ZnFeTe2 [P-3m1], (11-20) surface, 8.3 Å film by PBEsol (remark: doubtful) -> DOS near EF (about ±0.2 eV) 0.947 states/eV per atom
Ca2F6Mg2O [Pmmn, orthorhombic] by BLYP (remark: doubtful: it includes the strain energy of another functional's geometry) -> ΔE_mix vs. P42/nmc Mg4OF6 and P42/nmc Ca4OF6 33.16 meV atom⁻¹
Fe6GeSi5Zr [P-6m2, hexagonal] by MACE-MPA-0 (machine-learned potential) (remark: not the ground state) -> transverse acoustic velocity vT in polycrystalline form 3.949 km/s, ΘD (elastic) 561.2 K
Sc2Se2Te [R-3m], sheet, 1 layer by HSE06 -> calculated band-gap energy 1.9 eV
CoZn (11-20) [P-6m2, hexagonal], 5.1 Å film by PET-OMat-S (machine-learned potential) -> surface formation energy 1.4 J/m^2
Li2TaNbO6 [R3], Ti substituting for Nb, 1 in 4 by PBEsol -> total magnetic moment per cell 0.998 μB, largest single-site spin moment (m_max) 0.101 μB
MoO8Ta3 [Cm, monoclinic] by PBE (remark: doubtful) -> largest single-site spin moment (m_max) 1.029 μB
B2NP [R3m, rhombohedral], neutral vacancy on the boron sublattice (next to 3 N and 1 P), 28-atom cell, from the pure elements by r2SCAN (remark: doubtful) -> E_f 1.1 eV
HfS4W [Imma, orthorhombic] by PET-OMAD-S (machine-learned potential) -> formation enthalpy -1.0 eV per atom
C2SiZr [R3m, rhombohedral], aluminum substitutional on silicon, 1 in 7 by revTPSS (remark: doubtful: it includes the strain energy of another functional's geometry) -> substitutional energy 0.7 eV
CrP2V (010) [Imm2, orthorhombic], 7.9 Å film by WC (remark: doubtful) -> DOS near EF (about ±0.2 eV) 0.989 states/eV per atom
niobium diselenide (NbSe2), neutral selenium-on-niobium antisite in a sheet, 36-atom cell by PBE -> DOS near EF (about ±0.4 eV) 0.505 states/eV per atom
Al5Ga (100) [C2/m, monoclinic], 6.0 Å film by PBE -> workfunction 4.2 eV
zirconium germanate (ZrGeO4) [I-4m2, tetragonal], (100)-oriented surface, 5.7 Å film by PBEsol -> calculated band-gap energy 2.7 eV
H4MnO2BrCl [Cm] by TPSS (remark: doubtful: it includes the strain energy of another functional's geometry) -> ΔE_mix vs. C2/m H4MnO2Cl2 and C2/m H4MnO2Br2 2.932 meV atom⁻¹
ferruccite (NaBF4) [Cmcm], neutral Na vacancy, 36-atom cell by r2SCAN -> total magnetic moment per cell 1 μB, largest single-site spin moment (m_max) 0.109 μB
InSn [P63/mmc], (10-10) surface, 8.0 Å film by MACE-MPA-0 (machine-learned potential) -> surface formation energy 0.3 J/m^2
Pt2STe [R3m, rhombohedral], 2D sheet, 1 layer by PBE+D3(BJ) (remark: doubtful) -> workfunction 4.6 eV
α-quartz silica, neutral vacancy on the oxygen sublattice, 27-atom cell, O-rich by PBEsol -> E_f 5.4 eV
lithium aluminate (LiAlO2) [P4/mmm, tetragonal] by MACE-MPA-0 (machine-learned potential) -> elastic constant C44 197.5 GPa
ThCr2Si2-type As2BaRu2 [I4/mmm, tetragonal] by r2SCAN -> DOS near EF (about ±0.2 eV) 0.328 states/eV per atom
O7Sc2Ti2 [C2/m, monoclinic] by MACE-MPA-0 (machine-learned potential) -> formation enthalpy -3.5 eV per atom
kyawthuite (bismuth antimonate), neutral bismuth-on-antimony antisite, 36-atom cell, from the pure elements by PBE+D3(BJ) (remark: doubtful: it includes the strain energy of another functional's geometry) -> E_f 1.5 eV
N4Nb2TiV [P-3m1, trigonal], neutral vacancy on the vanadium sublattice, 32-atom cell, from the pure elements by PBEsol -> E_f 3.1 eV